Computed values

AuAlO₂ (No. 33), at the lattice parameters of AgAlO₂ by M08-SO -> computed minimum direct band gap 5.268 eV
SnS₂ (No. 14), under biaxial strain of -2% in the (100) plane by rev-vdW-DF2 -> computed minimum direct band gap 1.401 eV [experiment: unstrained SnS2 (CdI2 type, P-3m1): smallest direct gap = 2.88 eV (single crystal, forbidden direct transitions, optical absorption)]
Sn₂Ge₂SeTe₃ (No. 6), uniaxial strain ε = +1.6% along [010] by rev-vdW-DF2 -> computed minimum direct band gap 0.366 eV
Ba₂InNbO₆ (No. 225) by hybrid DFT (HSE06) -> computed minimum direct band gap 5.270 eV